Calculated properties

r2SCAN+rVV10 on rev-vdW-DF2 geometries gives an ordered monolayer of the amine C18H39N (R-NH2 → RNH2*, R = octadecyl) on bare anatase TiO2(101) (3.45 molecules per nm², 2 per cell) (remark: not checked against measurements) an energy of reaction per attached molecule starting from the unfunctionalised substrate and the gas (negative if downhill) of -2.74 eV.
r2SCAN+rVV10 on rev-vdW-DF2 geometries gives an ordered monolayer of the alcohol C4H10O (R-OH → RO* + H*, R = butyl, H* on a surface anion) on bare ($\bar{1}$11)-oriented monoclinic HfO$_2$ surface (molecules packed at 4.58 per nm², 2 to a cell) (remark: not checked against measurements; protons moved, so the layer isn't quite the equation's product) an energy of reaction per attached molecule starting from the unfunctionalised substrate and the gas (negative if downhill) of -1.85 eV.
optB88-vdW on rev-vdW-DF2 geometries gives an ordered monolayer of the alcohol C12H26O (R-OH → RO* + H*, R = dodecyl, H* on a surface anion) on bare monoclinic WO3(001) (3.69 molecules per nm², 2 per cell) (remark: not checked against measurements; protons moved, so the layer isn't quite the equation's product) an energy of reaction per attached molecule starting from the unfunctionalised substrate and the gas (negative if downhill) of -2.66 eV.
BEEF-vdW on rev-vdW-DF2 geometries gives an ordered monolayer of the thiol C10H5F17S (R-SH → RS* + ½ H2, R = 1H,1H,2H,2H-perfluorodecyl) on bare (110)-oriented tungsten surface (molecules packed at 2.36 per nm², 1 to a cell) (remark: not checked against measurements) an energy of reaction per attached molecule starting from the unfunctionalised substrate and the gas (negative if downhill) of -3.03 eV and a work function of the bare surface of 5.06 eV.
optB88-vdW on rev-vdW-DF2 geometries predicts that an ordered monolayer of the carboxylic acid C12H24O2 (R-COOH → RCOO* + H*, R = undecyl, H* on a surface anion) on bare (111) surface of Cu$_2$O (molecules packed at 3.23 per nm², 1 to a cell) (remark: not checked against measurements; a non-stoichiometric surface may be more stable; protons moved, so the layer isn't quite the equation's product; includes a rearrangement of the surface) has an energy of reaction per attached molecule starting from the unfunctionalised substrate and the gas (negative if downhill) of -2.75 eV.
r2SCAN+rVV10 on rev-vdW-DF2 geometries predicts that an ordered monolayer of the sulfonic acid C12H26O3S (R-SO3H → RSO3* + ½ H2, R = dodecyl) on bare Ru(0001) (3.97 molecules per nm², 1 per cell) (remark: not checked against measurements) has an energy of reaction per attached molecule starting from the unfunctionalised substrate and the gas (negative if downhill) of -3.03 eV and a work function of the bare surface of 5.17 eV.
BEEF-vdW on rev-vdW-DF2 geometries gives an ordered monolayer of the sulfonic acid C18H38O3S (R-SO3H → RSO3* + ½ H2, R = octadecyl) on bare (110)-oriented molybdenum surface (molecules packed at 3.58 per nm², 1 to a cell) (remark: not checked against measurements) an energy of reaction per attached molecule starting from the unfunctionalised substrate and the gas (negative if downhill) of -3.31 eV and a work function of the bare surface of 4.79 eV.
optB88-vdW on rev-vdW-DF2 geometries gives an ordered monolayer of the thiol C12H26S (R-SH → RS* + ½ H2, R = dodecyl) on bare (111)-oriented iridium surface (molecules packed at 5.24 per nm², 1 to a cell) (remark: not checked against measurements; a thicker slab probably binds a little more strongly) an energy of reaction per attached molecule starting from the unfunctionalised substrate and the gas (negative if downhill) of -2.82 eV.
optB88-vdW on rev-vdW-DF2 geometries gives an ordered monolayer of the thiol C18H38S (R-SH → RS* + H*, R = octadecyl, H* on a surface anion) on bare rutile SnO2(110) (molecules packed at 4.66 per nm², 2 to a cell) (remark: not checked against measurements; sensitive to the slab's thickness; the slab's gap closes, so charge may pass between its sides) an energy of reaction per attached molecule starting from the unfunctionalised substrate and the gas (negative if downhill) of -3.35 eV.
r2SCAN+rVV10 on rev-vdW-DF2 geometries predicts that an ordered monolayer of the thiol C4H10S (R-SH → RS* + ½ H2, R = butyl) on bare (111)-oriented rhodium surface (molecules packed at 4.02 per nm², 1 to a cell) (remark: not checked against measurements) has an energy of reaction per attached molecule starting from the unfunctionalised substrate and the gas (negative if downhill) of -2.44 eV and a work function of the bare surface of 5.24 eV.
BEEF-vdW on rev-vdW-DF2 geometries predicts that an ordered monolayer of the aminosilane C16H21NSi (O-H* + R-SiMe2(NMe2) → O-SiMe2R* + HNMe2, R = biphenyl-4-yl) on β-Si$_3$N$_4$(0001) surface with 6.0 OH/nm² and 6.0 NH/nm² (molecules packed at 2 per nm², 1 to a cell) (remark: not checked against measurements) has an energy of reaction per attached molecule starting from the unfunctionalised substrate and the gas (negative if downhill) of -1.34 eV.
rev-vdW-DF2 gives an ordered monolayer of the silanetriol C2H8O3Si (O-H* + R-Si(OH)3 → O-Si(OH)2R* + H2O, R = ethyl) on hydroxylated α-Al2O3(0001), with 15.3 bridging OH per nm² (5.11 molecules per nm², 1 per cell) (remark: not checked against measurements; the silanes aren't cross-linked) an energy of reaction per attached molecule starting from the unfunctionalised substrate and the gas (negative if downhill) of -0.09 eV and an energy change per unit area on reaction of the gas with the uncoated surface (negative if energy is released) of -0.5 eV/nm².